Simulation summary

amorphous gallium-zinc oxide (1:5 Ga:Zn), Zn atom (bonded to 4 O; 3.61 Å from the defect) (the lower in coupling of 2 such) at an O vacancy holding one H (charge -1; as H on metal; the missing O was bonded to 4 Zn; nearest metals Zn at 1.9 Å, Zn at 2.0 Å, Zn at 2.1 Å, Zn at 2.2 Å and Zn at 3.4 Å) by HSE06 on r2SCAN geometries (remark: such values missed their lab check; a learned potential made the glass; it may ionize in a larger cell; metals trap two of the electrons, and in HSE06 such forms are almost never as stable as charge +1) => QCC C_Q for Zn-67 18.3 MHz